Simulation summary

r²SCAN+rVV10 predicts that the etch step (*Si)2(*SiCl)SiCl → the surface without it + SiCl2(g) (SiCl2 leaving, with its neighbour's Cl; once the site has reacted with 1 Cl2) on bare Si(100), with buckled dimers (p(2×2)) (1.18 nm² cell) (remark: this method missed its lab check on barriers; for the first to leave a perfect terrace; it's only for a move to another site; the saddle may be that of another motion) has an E$_{act}$ of 3.48 eV, a reverse barrier from the adsorbed products of 0.85 eV and an overall barrier including desorption (largest rise from any state to a later one) of 5.37 eV.

r²SCAN+rVV10 predicts that the etch step (*O)3Ti(OH) + HF(g) + H2O(g) → (*O)3TiF + H2O(g) + H2O(g) (HF replacing OH, with H2O as the proton's relay; Ti in place of the reacting Si atom) on hydroxylated (101) face of α-cristobalite (SiO$_{2}$) bearing 4.9 Q³ silanols per nm² (lateral cell size: 1.63 nm²) (remark: this method missed its lab check on barriers; a barrierless path may exist; a higher saddle may lie on the way; the saddle covers only a later part of the step) has a kinetic barrier from the starting point of the reaction pathway of 0.13 eV, a transition-state energy relative to the separated reactants of -1.67 eV and an overall energy barrier (largest increase from any state to a subsequent one, including desorption) of 1.41 eV.